{"compound": "Zr₆C₂O₃N", "space_group": "C2/m", "system": "(001)-oriented surface, outermost layer half a layer of O, subsurface 3 Zr", "method": "DFT-r2SCAN", "surface formation energy [J m-2]": 1.4}
{"compound": "Ti₅Si₄ (titanium silicide)", "space_group": "P4₁2₁2", "system": "(110)-oriented surface, outermost layer half a layer of Ti, subsurface 2 Si", "method": "DFT-r2SCAN", "surface formation energy [J m-2]": 2.1}
{"compound": "BaPdAs₂ (barium palladium arsenide)", "space_group": "Cmcm", "system": "(010)-oriented surface, outermost layer As, subsurface Ba", "method": "DFT-r2SCAN", "surface formation energy [J m-2]": 0.9}
{"compound": "CuSbF6", "space_group": "Fm-3m", "system": "(100) surface, ending in F over CuSbF4", "method": "DFT-r2SCAN", "surface formation energy [J m-2]": 0.2}
{"compound": "B2 GdCu", "system": "(111)-oriented surface, outermost layer half a layer of Cu, subsurface Gd", "method": "DFT-r2SCAN", "surface formation energy [J m-2]": 1.2}
{"compound": "Ga₂SnTe (gallium tin telluride)", "space_group": "I-42d", "system": "(101)-oriented surface, outermost layer half a layer of Ga, subsurface Te", "method": "r2SCAN+rVV10", "surface formation energy [J m-2]": 0.7}
{"compound": "B2 VFe", "system": "(110)-oriented surface, outermost layer VFe, subsurface VFe", "method": "DFT-r2SCAN", "surface formation energy [J m-2]": 2.4}
{"compound": "OsSbS", "space_group": "P21/c", "system": "(100) surface, ending in S over Os", "method": "DFT-r2SCAN", "surface formation energy [J m-2]": 1.4}